First-principles data

At the PBE level, a neutral tantalum vacancy defect (VTa) in orthorhombic TaW in No. 65 (32-atom supercell) shows a mean outward shift of the defect site's first shell of neighbours of -0.079 Å and a largest shift of a host atom of 0.101 Å.
According to PBE+D3, a free-standing 2D crystal of monoclinic In3Se2S in No. 8 (2-layer-thick film) has a calculated smallest direct gap of 1.247 eV.
According to PET-OMAD-S (machine-learned potential), gallium on the scandium site (GaSc) in rock-salt ScN in No. 225 (1 out of 16) has a substitution energy of 4.32 eV.
According to PET-OMat-S (machine-learned potential), orthorhombic TiMoN in No. 74 has a bulk modulus of 237 GPa.